## ordered GaTe0.25S0.75 (Cm), point defect I_S (site 1 of 3), site fraction 1/12
PET-OMat-S (machine-learned potential) results
remark: doubtful: it includes the strain energy of another functional's geometry
energy of substitution: 0.83 eV